Computed values

Lu-doped wurtzite GaN with Lu on 8.33% of cation sites, (0001) film at -3% biaxial strain, one quasi-random Ga44Lu4N48 cell by r2SCAN+rVV10 → mean basal-plane Born effective charge of Ga (⊥ c) 2.61 e, mean Born dynamical charge of Ga along [0001] or [001] (c axis) 2.78 e, mean basal-plane Born effective charge of Lu (⊥ c) 2.88 e, mean Born dynamical charge of Lu along [0001] or [001] (c axis) 2.98 e, mean basal-plane Born effective charge of N (⊥ c) -2.64 e, mean Born dynamical charge of N along [0001] or [001] (c axis) -2.80 e
monoclinic (P21/c) ZrO2 with Ga on 6.25% of the cation sites and compensating vacancies on 1.56% of the O sites, clamped to the polar phase's (001) plane at +1% biaxial strain, in its own lowest orientation, one quasi-random Zr30Ga2O63 cell by r2SCAN+rVV10 → Born effective charge Z* of Ga (average) 3.50 e, Born effective charge Z* of Zr (average) 5.27 e, Born effective charge Z* of O (average) -2.62 e